First-principles data

Compound; Symmetry; System; Functional; Work function [eV]
orthorhombic NdGeSi; Imma; (001) surface; r²SCAN; 4.5
tetragonal PrRhGe3; I4mm; (100) surface; r²SCAN; 4.1
orthorhombic Mn2BeB2; Cmmm; (061) surface; r²SCAN; 4.5
orthorhombic LaNi3In6; Pmmn; (102) surface, non-spin-polarized; r²SCAN; 3.9
Mn2Ir; Cmcm; (010) surface; r²SCAN; 4.4
D03 FeCo3; -; (110) surface; r²SCAN; 4.8
Au2AsP2; C2/m; (010) surface; r²SCAN; 5.2
tetragonal La2MgSb4; P-4m2; (110) surface; r2SCAN+rVV10; 4.3
rhombohedral Sr2Rh3Zn; R-3m; (0001) surface; r²SCAN; 2.1
orthorhombic Cr3AlB4; Pmmm; (001) surface; r²SCAN; 4.0
T2-molybdenum borosilicide; -; (001) surface; r²SCAN; 4.5
Ni3Cu5; Cmmm; (221) surface; r²SCAN; 4.9
tetragonal RbTl2Sn2; I4/mmm; (102) surface; r2SCAN+rVV10; 3.5
hexagonal NiRh3; P63/mmc; (30-31) surface; r²SCAN; 4.9
orthorhombic Nb8Fe; Fmmm; (131) surface, non-spin-polarized; r²SCAN; 4.0
tetragonal TiIr3Al2; P4/mmm; (103) surface; r²SCAN; 4.9
monoclinic Ti6C3O2; C2/m; (10-1) surface; r²SCAN; 3.2
hexagonal Zr5GaSb3; P63/mcm; (0001) surface; r²SCAN; 3.5
spinel LiTi2O4; -; (310) surface; r²SCAN; 3.3
orthorhombic Pm2Se5; Cmcm; (010) surface; r2SCAN+rVV10; 5.7
tetragonal Zr4Cu3; I4/mmm; (001) surface; r²SCAN; 4.4
K3In4Bi4; C2/m; (11-3) surface; r2SCAN+rVV10; 3.7
monoclinic Zr2CO; C2/c; (001) surface; r²SCAN; 2.5
monoclinic Sc8RuAg2; C2/m; (110) surface; r²SCAN; 3.1